First-principles data

Calculations on In2GaSb3 in I-4m2 with PET-MAD-S 1.6 (machine-learned potential) yield a shear modulus (Hill average) of 23.70 GPa, a Young's modulus (Hill average) of 60.26 GPa, an elastic constant C11 of 79.66 GPa, an elastic constant C12 of 17.94 GPa, an elastic constant C13 of 33.69 GPa and an elastic constant C33 of 65.54 GPa.